Within DFT-PBEsol, AgAuK2S2 (P-6m2) (remark: doubtful: the cell is unstable against strain in DFT) is found to have an elastic constant C44 of 15.05 GPa, a Poisson's ratio (Hill average) of 0.342, a longitudinal speed of sound in a polycrystal of 3.398 km/s, a transverse speed of sound in a polycrystal of 1.664 km/s and an elastic Debye temperature of 192.2 K.

Within PET-OMAD-S (machine-learned potential), AgN4NaTa2 (C2) (C2 site ordering) is found to have a transverse speed of sound in a polycrystal of 2.014 km/s and an elastic Debye temperature of 274.5 K.

Within DFT-PBEsol, Pt11Ti5 (P4mm) (keeping the Ti5Al11 lattice) is found to have a density of states within about 0.4 eV of the Fermi level of 0.660 states/eV per atom.

Within WC, TiRhCoZn (F-43m) is found to have a density of states within about 0.2 eV of the Fermi level of 0.200 states/eV per atom and a mean Fermi velocity of 3.729 10⁵ m/s.

AuLa2Ni2 (Cmmm) (-2.4% (001) biaxial strain) was studied in PBEsol+DMFT, where its largest lasting moment of a d shell in the paramagnet equals 0.076 μB, its largest instantaneous moment of a d shell equals 0.998 μB and its mass enhancement of the quasiparticles equals 1.168.

Ag2Au8GaIn (P2/m) was studied in HISS (remark: doubtful: it includes the strain energy of another functional's geometry), where its energy relative to the C2/m order equals -0.982 meV/atom.

Within DFT-HSE06, C6HfSi4Zr (Cm) ((001) plane strained biaxially by +2%, remaining dimensions unchanged) is found to have an electron effective mass of 0.34 electron masses.

CdCu2S2Se2Si (C2) was studied in DFT (LDA), where its electron effective mass equals 0.10 electron masses.

Within TM, AgAu2Cd2MgY3 (Amm2) (ordered Amm2 structure with 33% unlike-atom pairs) is found to have a calculated band gap of 0.00 eV.

Within PET-OMat-S (machine-learned potential), Ag2CaGeS3Se (P21) (remark: without LO-TO splitting) is found to have a highest zone-center phonon of 368 cm⁻¹.

Cu2ZnSnO4 (P1) was studied in DFT-HSE06, where its energy relative to the C2/m order equals 19.70 meV/atom.

CrCu7 (Fm-3m) was studied in DFT-r2SCAN, where its volume equals 12.0 Å³ per atom.

Within DFT-r2SCAN, UAu2 (P6/mmm) (remark: not the ground state; doubtful: it relaxed to a cell whose proportions differ from the given one's by over 8%) is found to have a magnetic moment of 0.81 μB per atom.

Within DFT-r2SCAN, SSc3 (Cmcm) is found to have a density of states within about 0.2 eV of the Fermi level of 0.880 states/eV per atom.

Within MACE-MPA-0 (machine-learned potential), S5SeTeZn7 (R3m) is found to have a formation energy of -0.43 eV per atom.

Within DFT-HSE06, Ag2Pd5Te (I4mm) is found to have a calculated band gap of 0.00 eV.

Within rVV10, γ-tellurium dioxide (-2% [001] uniaxial strain) (remark: doubtful: it relaxed to a cell whose proportions differ from the given one's by over 8%) is found to have an electron effective mass of 0.66 electron masses.

Within DFT-HSE06, chalcopyrite copper aluminum diselenide (+0.5% [001] uniaxial strain) is found to have an electron effective mass of 0.16 electron masses.

Ti5In2N3 (R-3m) was studied in DFT-r2SCAN, where its formation energy equals -1.37 eV per atom.

Within DFT-r2SCAN, Ba2Pd4Sn3Bi (P-4m2) is found to have a volume of 25.1 Å³ per atom.

Mg2MnCdSeTe3 (Pm) was studied in DFT-r2SCAN (remark: not the ground state), where its electron effective mass equals 0.17 electron masses.

Within v2-sregTM, HfTa4W5 (P4/mmm) is found to have a density of states within about 0.2 eV of the Fermi level of 0.915 states/eV per atom.

Co3Fe2Ga (Cmmm) was studied in DFT-r2SCAN, where its density of states within about 0.2 eV of the Fermi level equals 0.203 states/eV per atom, its spin polarisation near the Fermi level equals 67.57 % and its largest spin moment on one atom equals 2.992 μB.

Within PET-OMat-S (machine-learned potential), Ni3GeSi2 (Pmm2) (remark: doubtful; without LO-TO splitting) is found to have a highest zone-center phonon of 412 cm⁻¹.